Rb2AlH2F3 (space group Cmmm)
functional: r2SCAN
electrons per atom (filled shells, F 2p): 5.7
band centre from the valence band top (filled shells, F 2p): -3.89 eV

triclinic C₁₆H₂₀N₆O₈Zn (space group P-1)
functional: r2SCAN+rVV10
electrons per atom (filled shells, Zn 3d): 10
band centre from the valence band top (filled shells, Zn 3d): -4.63 eV
electrons per atom (filled shells, C 2p): 2.5
band centre from the valence band top (filled shells, C 2p): -5.48 eV
electrons per atom (filled shells, O 2p): 4.9
band centre from the valence band top (filled shells, O 2p): -4.14 eV